formula & case & theory & remark & net charge on the reacting O atom from Bader analysis of the transition state [e] & net charge on the reacting H atom from Bader analysis of the transition state [e] & net charge on the reacting Sn atom from Bader analysis of the transition state [e] & net charge on the reacting N atom from Bader analysis of the transition state [e] \\
\hline
SiO2(101) (α-cristobalite, 4.9 single silanols/nm²) & reaction In-O-H* + Sn(NMe2)4 → In-O-Sn(NMe2)3* + HNMe2 (next cycle's ligand exchange; following O-H* + InMe3 → O-InMe2* + CH4 and then O-InMe2* + H2O → O-InMe(OH)* + CH4 and then O-InMe(OH)* + H2O → O-In(OH)2* + CH4; the grafted In is bonded to one O and one OH of the surface), computational cell spanning 1.63 nm^2 & r2SCAN+rVV10 & the starting surface has a lower form; charges from the smooth valence density & -1.28 & 0.57 & 2.14 & -1.24 \\